Within r²SCANh+SOC, AlGaTe2Se (space group No. 9) is found to have a calculated band gap E_g of 2.18 eV.
Bi2O3 (space group R3m) was studied in HSEsol, where its calculated band gap E_g equals 3.22 eV. As measured, Bi2O3 (α, monoclinic, P21/c) has a band gap of 2.8 eV.